Simulation summary

According to ωB97X-D3(BJ), gaseous BF2Br⁺ (doublet, cation of: bromodifluoroborane) has a B-F distance (center to ligand) of 1.278 Å, a B-Br distance of 2.061 Å, a Br-B-F angle of 113 degrees and a F-B-F angle of 134 degrees.
According to ωB97X-D3(BJ), the exchange reaction BF₃(g) + BCl₃(g) → BClF₂(g) + BCl₂F(g) has a B-F distance (reacting bond in the first reactant) of 1.32 Å, a B-F Mayer bond order (reacting bond in the first reactant) of 1.25, a Hirshfeld charge on the B in the first reactant of 0.43 e, a B-Cl distance (reacting bond in the second reactant) of 1.74 Å, a B-Cl Mayer bond order (reacting bond in the second reactant) of 1.33 and a Hirshfeld charge on the B in the second reactant of 0.16 e.
According to B3LYP-D4/C-PCM, the second intermediate in the aqueous cleavage of the B-F bond of [B(OH)3-F]⁻ by water (helped by HF) (3 further explicit waters, etchant at 1 mol/L, dissociative path; at this point: with the bond broken and nothing in its place) has a B-F distance (bond to the leaving group) of 4.468 Å.
According to ωB97X-D3(BJ), an intermediate complex in the ligand exchange AlF₃ + BCl₃ → AlClF₂ + BCl₂F in the gas phase (singlet, both breaking and forming bonds present) has a B-F distance (bond that the reaction forms) of 1.51 Å and a B-F Mayer bond order (bond that the reaction forms) of 0.69.
At the B3LYP-D4/C-PCM level, the first transition state in the aqueous cleavage of the B-F bond of [B(OH)3-F]⁻ by water (helped by HF) (3 further explicit waters, etchant at 1 mol/L, dissociative path; at this point: B-F breaks and H transfer) shows a B-F distance (bond to the leaving group) of 1.977 Å and a magnitude of the imaginary frequency of 248 cm-1.
At the ωB97X-D3(BJ) level, gaseous BF2(NH3)⁺ (singlet, cation of: amminedifluoroboron) (remark: a structure keeps a stray imaginary mode) shows a B-F distance (center to ligand) of 1.291 Å, a B-N distance of 1.560 Å, a F-B-F angle of 128 degrees and a F-B-N angle of 116 degrees.